Task: estimate the PBE result for Ta substituting for Zr (site 2 of 2) in Zr2GeSiO8 (space group I-4) (1 in 4).
Answer: total spin magnetic moment of the cell 1 μ_B and largest on-site spin moment 0.679 μ_B

Q: What does PBEsol give for Bi_Ti in a sheet of ZrTiP₂Cl₂ (1 in 6)?
A: The total spin magnetic moment of the cell is 0.994 μ_B and the largest on-site spin moment is 0.073 μ_B.

Task: estimate the PBE+D3(BJ) result for Cuᵢ (q = 0) in 1T-hafnium diselenide (27-atom cell) (remark: doubtful).
Answer: total spin magnetic moment of the cell 0.000 μ_B and largest on-site spin moment 0.000 μ_B

Q: What does PBE give for a neutral N vacancy (site 5 of 8) in Si3Ge3N8 (space group Pm) (28-atom cell) (remark: doubtful: the moment doesn't fit the electron count, so bands are partly filled on this k-mesh)?
A: The total spin magnetic moment of the cell is 0.500 μ_B and the largest on-site spin moment is 0.270 μ_B.